Task: estimate the PET-OMat-S (machine-learned potential) result for a neutral La-site vacancy in LaNb<sub>2</sub>Al<sub>4</sub> (space group I4/mmm, #139) (28-atom supercell, elemental reference states).
Answer: formation energy 2.81 eV

Q: What does MACE-MPA-0 (machine-learned potential) give for a neutral Sc-site vacancy in Sc<sub>2</sub>Co<sub>2</sub>Si (space group C2/m, #12) (35-atom supercell, elemental reference states)?
A: The formation energy is 3.13 eV.

Task: estimate the MACE-MPA-0 (machine-learned potential) result for a neutral S-site vacancy in UAsS (space group I4/mmm, #139) (30-atom supercell, elemental reference states).
Answer: formation energy 3.94 eV

Q: What does GGA-PBEsol give for a neutral interstitial H atom in IrCo<sub>4</sub> (space group I4/mmm, #139) (Co-rich environment, 25 atoms per supercell)?
A: The formation energy is 0.02 eV.

Task: estimate the HSE result for a neutral interstitial Xe atom in Zr<sub>2</sub>S<sub>3</sub> (space group P-31c, #163) (S-rich environment, 40 atoms per supercell) (remark: doubtful: it includes the strain energy of another functional's geometry).
Answer: formation energy 5.60 eV

Task: estimate the r2SCAN+SOC result for a neutral Y-site vacancy in Y<sub>3</sub>Au<sub>2</sub>Ag<sub>3</sub> (space group P31m, #157) (24-atom supercell, elemental reference states) (remark: doubtful: it includes the strain energy of another functional's geometry).
Answer: formation energy 2.99 eV

Task: estimate the r²SCAN result for a neutral P-site vacancy in FePSe (space group P2<sub>1</sub>/c, #14) (48-atom supercell, elemental reference states).
Answer: formation energy -2.48 eV

Q: What does PET-OMat-S (machine-learned potential) give for a neutral Tc-site vacancy in technetium(III) bromide (TcBr<sub>3</sub>) (space group Pmmn, #59) (Br-rich environment, 32 atoms per supercell) (remark: doubtful: it includes the strain energy of another functional's geometry)?
A: The formation energy is -1.99 eV.